Task: estimate the N12-SX result for Cd3Hg2SeTe4 [R3m, rhombohedral].
Answer: theoretical bandgap 0.54 eV

Q: What does BEEF-vdW give for a (1 1 0)-oriented surface of B1 ScSe (film thickness 9.5 Å)?
A: The theoretical bandgap is 0.00 eV.

Q: What does HISS give for a (100) film of HfZrTa2Si2 (about 8 Å thick, with Mo for the outermost Ta)?
A: The theoretical bandgap is 0.00 eV.

Task: estimate the N12 result for Ca2AgGaN [P21/m].
Answer: theoretical bandgap 0.00 eV

Q: What does hybrid DFT (HSE06) give for a (11-20)-oriented surface of La2Cu2GeSn [P-6m2, hexagonal] (film thickness 8.8 Å)?
A: The theoretical bandgap is 0.00 eV.

Task: estimate the DD-r2SCANH result for RbK3Na2Li2Te4 [Fmm2].
Answer: theoretical bandgap 3.85 eV

Task: estimate the DFT (PBEsol) result for Y2FeRu3As2P2 [C2, monoclinic].
Answer: theoretical bandgap 0.00 eV

Task: estimate the HISS result for a (10-10)-oriented surface of W6Ag [R-3, rhombohedral] (film thickness 10.3 Å).
Answer: theoretical bandgap 0.00 eV

Task: estimate the DFT (LDA) result for Li2PbGeS3Se [Cm, monoclinic].
Answer: theoretical bandgap 1.78 eV

Experimentally, C (diamond, Fd-3m) has a band gap of 5.47 eV (undoped).
Q: What does DFT (r2SCAN) give for a (1 1 1)-oriented surface of cubic diamond (C) (H-capped slab of thickness 8.2 Å)?
A: The theoretical bandgap is 3.24 eV.

Q: What does HSE06+D3(BJ) give for a 2D slab of WMoS3Se [C2/m, monoclinic] (3-layer)?
A: The theoretical bandgap is 1.49 eV.

Task: estimate the hybrid DFT (HSE06) result for a (1 1 0)-oriented surface of In3Te [P4/mmm, tetragonal] (film thickness 11.1 Å).
Answer: theoretical bandgap 0.00 eV

Q: What does PBEsol+DMFT give for Ti2Cu3Ga [P2/m, monoclinic]?
A: The theoretical bandgap is 0.00 eV.

Task: estimate the hybrid DFT (HSE06) result for a (11-20)-oriented surface of La2CoNiO6 [R-3, rhombohedral] (film thickness 5.4 Å) (remark: doubtful).
Answer: theoretical bandgap 0.95 eV

In experiments on bulk CaTiO3 (orthorhombic, Pnma), the band gap is 3.6 eV.
Task: estimate the DFT (r2SCAN) result for a (0 0 1)-oriented surface of perovskite CaTiO3 [Pnma, orthorhombic] (film thickness 8.0 Å).
Answer: theoretical bandgap 2.64 eV

Q: What does HSE12s give for a (101) film of Hf3Ru2Pd (about 12 Å thick ({310} on the underlying cubic axes), with Fe for the outermost Ru)?
A: The theoretical bandgap is 0.00 eV.